With rev-vdW-DF2, we obtain for the reaction Rh(EtCp)(CO)2* → Rh(EtCp)(CO)* + CO* on Rh(111) precovered with 10.2 H per nm² (periodic surface cell of 1.57 square nanometres) (remark: this method missed its lab check on clean surfaces' barriers) an E_TS − E_IS, with the adsorbed reactant as initial state of 0.02 eV, a saddle-point energy with respect to the gaseous reactant of -3.09 eV and a TS energy shift, covered minus clean surface, gas-referenced of 0.24 eV.
With RPBE//rev-vdW-DF2, we obtain for the step CH3OH* → CH2OH* + H* on DMPD-precovered Ru(10-15) (1.2 DMPD/nm²) (1.69 nm² cell, dmpd: 2,4-dimethylpentadienyl) an E_TS − E_IS, with the adsorbed reactant as initial state of 0.71 eV and an E_TS − E(separately adsorbed products) of 0.94 eV.
Calculations on CH2CH(CH)O* → CHCH(CH)O* + H* on Ir(100) with optB88-vdW//rev-vdW-DF2 (remark: the same calculation in rev-vdW-DF2 missed its lab check) yield an E_TS − E_IS, with the adsorbed reactant as initial state of 0.76 eV.